Computed values

We ran SevenNet-l3i5 (machine-learned potential) on Zr2AlFe7Au2 [Cmm2] (close pair) and found that its pair binding energy (negative = bound) is 0.078 eV.
We ran CHGNet 0.3.0 (machine-learned potential) on monoclinic Sr6Y3CdAg5 [C2/m] (far pair) and found that its pair binding energy (negative = bound) is -0.008 eV.
When monoclinic Ba7LaBi2Se4 [Pm] (close pair) is calculated with r2SCAN+SOC (remark: doubtful: it includes the strain energy of another functional's geometry), the pair binding energy (negative = bound) is -0.173 eV.
When Hf2W10Mo9C21 [P-62m] (far pair) is calculated with r2SCAN meta-GGA (remark: doubtful), the pair binding energy (negative = bound) is -0.041 eV.
When triclinic Zr2Sc16As6P9S3 [P-1] (middle pair) is calculated with r2SCAN+SOC (remark: doubtful: it includes the strain energy of another functional's geometry), the pair binding energy (negative = bound) is -0.032 eV.
We ran r2SCAN+D3(BJ) on triclinic NbGa5Se9 [P1] (far pair) (remark: doubtful: it includes the strain energy of another functional's geometry) and found that its pair binding energy (negative = bound) is -0.037 eV.
When Ga3B15P16O2 [Cm] (close pair) is calculated with r2SCAN meta-GGA (remark: doubtful: the cells may differ in a second way, such as a distortion that only some of them made, so their differences needn't come from the stated change), the pair binding energy (negative = bound) is -1.980 eV.
When triclinic Ga2Al9InP6Sb6 [P1] (close pair) is calculated with BEEF-vdW (remark: doubtful: it includes the strain energy of another functional's geometry), the pair binding energy (negative = bound) is 0.029 eV.
When monoclinic Nb2Sn4S6Se5Cl [Cm] (close pair) is calculated with MS-B86bl (remark: doubtful: it includes the strain energy of another functional's geometry), the pair binding energy (negative = bound) is -0.148 eV.
When MgCd7Se4Te4 [Cm] (middle pair) is calculated with r2SCAN meta-GGA (remark: doubtful: the cells may differ in a second way, such as a distortion that only some of them made, so their differences needn't come from the stated change), the pair binding energy (negative = bound) is 0.103 eV.
We ran vdW-DF-cx on triclinic H4Mn2P2SO9 [P1] (close pair) (remark: not the ground state; doubtful: it includes the strain energy of another functional's geometry) and found that its pair binding energy (negative = bound) is 0.078 eV.
When orthorhombic CaPb7Se8 [Fmm2] (close pair) is calculated with revTPSS (remark: doubtful: it includes the strain energy of another functional's geometry), the pair binding energy (negative = bound) is -0.004 eV.